Computed values

The complex formed by a substitutional Zn dopant and a Fe interstitial in silicon (Si) (spin-3/2 defect with charge -1 in a roughly C_3v configuration) was studied in DD-PBE0 on HSE06 geometries, where its net spin magnetization summed over all Fe sites equals 2.57 electrons, its net spin magnetization summed over all Si sites equals 0.37 electrons and its net spin magnetization summed over all Zn sites equals 0.06 electrons. Fe on Ti's site in anatase TiO2 (space group I41/amd) (charge -1, spin 5/2, about D2d symmetry) was studied in r2SCAN on HSE06 geometries, where its net spin magnetization summed over all Fe sites equals 4.15 electrons, its net spin magnetization summed over all O sites equals 0.70 electrons and its net spin magnetization summed over all Ti sites equals 0.15 electrons. Within HSE06, Fe on Ga's site next to interstitial H in β-Ga2O3 (space group C2/m) (charge +1, spin 5/2, on the Ga site with 6 O at a mean 2.00 Å, about Cs symmetry) is found to have a net spin magnetization summed over all Fe sites of 4.29 electrons, a net spin magnetization summed over all Ga sites of 0.03 electrons, a net spin magnetization summed over all H sites of 0.00 electrons and a net spin magnetization summed over all O sites of 0.67 electrons. A Fe atom occupying a Hf lattice site in ordered Hf0.5Zr0.5O2 (space group Pc) (polar orthorhombic phase, Hf and Zr in alternate (001) planes, charge +2, spin 2, about C1 symmetry) was studied in PBEsol on HSE06 geometries (remark: a lower, rearranged state exists; the ground state is unsure), where its net spin magnetization summed over all Fe sites equals 2.24 electrons, its net spin magnetization summed over all Hf sites equals 0.00 electrons, its net spin magnetization summed over all O sites equals 1.75 electrons and its net spin magnetization summed over all Zr sites equals 0.01 electrons.